DFT results

DFT-PBEsol run on tetragonal K₄Sn₄As₂BiSb in I4mm, no. 107 (remark: without LO-TO splitting) finished: ω_max(Γ) = 144 cm^-1